[DFT-HSE06] CsO2Cl (Cmcm): d_max from Cs to its first coordination shell = 3.374 Å
[DFT-r2SCAN] ordered CsAl₀.₅Ga₀.₅C₂O₆ (P1̄), under uniaxial strain of -1% in the [100] direction: d_max from Cs to its first coordination shell = 3.081 Å, average transverse strain = 0.289 %